HgMn3S2Te2 [R3m] by DFT-PBEsol -> DOS within ~0.2 eV of EF 0.458 states/eV per atom, spin polarization P close to the Fermi level -51.24 %, largest single-site spin moment (m_max) 4.077 μB
HfTaCoSi2 [I-4m2] by DFT-PBEsol -> DOS within ~0.2 eV of EF 0.971 states/eV per atom, spin polarization P close to the Fermi level -12.00 %, largest single-site spin moment (m_max) 0.703 μB, Ku 0.479 MJ/m³, mL (most magnetic element) 0.023 μB
cubic MgNi₂Ga [#225], constrained to the MgPd₂Ga lattice by DFT-PBEsol -> DOS within ~0.2 eV of EF 0.714 states/eV per atom, mean magnitude of the group velocity on the Fermi surface 4.753 10⁵ m/s, Voigt–Reuss–Hill shear modulus 9.73 GPa, VRH Young's modulus 27.65 GPa, elastic stiffness coefficient c11 66.98 GPa, elastic stiffness coefficient c12 53.64 GPa
Au5Cu3 [I4mm], at 4 GPa by BLYP -> DOS within ~0.2 eV of EF 0.266 states/eV per atom
monoclinic LaZnGe₂ [#11] by optB88-vdW -> DOS within ~0.2 eV of EF 0.344 states/eV per atom
monoclinic Sc₄PTeSeS [#10] by DFT-HSE06 -> DOS within ~0.2 eV of EF 0.354 states/eV per atom
orthorhombic InRu₂P [#63] by OFR2 -> DOS within ~0.2 eV of EF 0.493 states/eV per atom
monoclinic FePS₄ [#12] by DFT (LDA) -> DOS within ~0.2 eV of EF 0.426 states/eV per atom, spin polarization P close to the Fermi level -96.37 %, largest single-site spin moment (m_max) 0.962 μB
hexagonal Ti₄PbC₂Se [#187] by v2-sregTM -> DOS within ~0.2 eV of EF 0.466 states/eV per atom
tetragonal Ti₄WCu₃ [#123], biaxial ε∥ = -4.5%, (100) plane by WC -> DOS within ~0.2 eV of EF 1.193 states/eV per atom, spin polarization P close to the Fermi level 6.58 %, largest single-site spin moment (m_max) 0.504 μB
V2WMo2 [R-3m] by DFT (LDA) -> DOS within ~0.2 eV of EF 0.589 states/eV per atom
WAlO4 [Cmmm] by DFT-r2SCAN -> DOS within ~0.2 eV of EF 0.159 states/eV per atom
orthorhombic Fe₂CoAl₂Ga₂ [#69], biaxial ε∥ = -3%, (001) plane by r²SCAN-L -> DOS within ~0.2 eV of EF 0.404 states/eV per atom
orthorhombic ZrSc₂Pt₃Hg₃ [#38] by HSE12 -> DOS within ~0.2 eV of EF 0.483 states/eV per atom
monoclinic Ta₄Pd₃Au [#6], biaxial ε∥ = +1%, (100) plane by DFT-PBEsol -> DOS within ~0.2 eV of EF 0.666 states/eV per atom
Mn2B3 [P63/mmc] by DFT-PBEsol -> DOS within ~0.2 eV of EF 0.516 states/eV per atom
monoclinic TaW₇ [#12] by DFT-r2SCAN -> DOS within ~0.2 eV of EF 0.349 states/eV per atom, Voigt–Reuss–Hill shear modulus 147.3 GPa, VRH Young's modulus 380.6 GPa, relative total energy (Immm phase taken as zero) -0.58 meV per atom, Hill-averaged Poisson ratio 0.292, polycrystalline P-wave velocity 5.147 km/s
orthorhombic Zr₂S₃Se [#42], at a pressure of 12 GPa by OFR2 -> DOS within ~0.2 eV of EF 0.431 states/eV per atom
tetragonal Cr₄Mg [#87], constrained to the Cr₄Al lattice by HSEsol+SOC -> DOS within ~0.2 eV of EF 0.477 states/eV per atom
orthorhombic CoPt₃Ni₄ [#44], (100) in-plane biaxial strain of +2%, no out-of-plane cell relaxation by DFT-HSE06 -> DOS within ~0.2 eV of EF 0.330 states/eV per atom, spin polarization P close to the Fermi level -32.83 %, largest single-site spin moment (m_max) 2.418 μB
orthorhombic Zr₃Se [#63], +1.5% [010] uniaxial strain by DFT-PBEsol -> DOS within ~0.2 eV of EF 0.653 states/eV per atom, strain energy Es 2.038 meV per atom, uniaxial tensile stress (negative in compression) 2.085 GPa
Co2Al3 [P-3m1], +2% biaxial strain in the (11-20) plane by rMGGAC -> DOS within ~0.2 eV of EF 0.810 states/eV per atom
monoclinic Ca₂Pt₂In [#15] by DFT-HSE06 -> DOS within ~0.2 eV of EF 0.274 states/eV per atom
hexagonal ZrScGa₄ [#191] by r²SCAN-L -> DOS within ~0.2 eV of EF 0.292 states/eV per atom
rhombohedral AuGaSTe [#160], constrained to the InGaSTe lattice by r²SCAN+D3(BJ) -> DOS within ~0.2 eV of EF 0.465 states/eV per atom, mean magnitude of the group velocity on the Fermi surface 4.573 10⁵ m/s
hexagonal LaCo [#194], biaxial ε∥ = +0.5%, (0001) plane by DFT (LDA) -> DOS within ~0.2 eV of EF 0.742 states/eV per atom, mean magnitude of the group velocity on the Fermi surface 3.437 10⁵ m/s, spin polarization P close to the Fermi level -1.46 %, largest single-site spin moment (m_max) 0.604 μB, strain energy Es -13.69 meV per atom, average in-plane stress (σxx + σyy)/2 (tensile > 0) 0.636 GPa
Mg2Sc2Ti [I4/mmm] by OFR2 -> DOS within ~0.2 eV of EF 0.769 states/eV per atom
orthorhombic Au₂GaSn₂ [#36], -1.2% [010] uniaxial strain by DFT (LDA) -> DOS within ~0.2 eV of EF 0.258 states/eV per atom
trigonal Fe₃Co₄Mn₃ [#156] by HSEsol -> DOS within ~0.2 eV of EF 0.314 states/eV per atom, spin polarization P close to the Fermi level -23.92 %, largest single-site spin moment (m_max) 3.919 μB
orthorhombic Hf₂OF₅ [#71] by DFT-r2SCAN -> DOS within ~0.2 eV of EF 0.366 states/eV per atom
trigonal Mg₂Cu [#164], constrained to the Al₂Cu lattice by MS1 -> DOS within ~0.2 eV of EF 0.316 states/eV per atom
Sn3Pb2Si3 [P3m1], on the lattice of Sn3Ge2Si3 by DFT-HSE06 -> DOS within ~0.2 eV of EF 0.074 states/eV per atom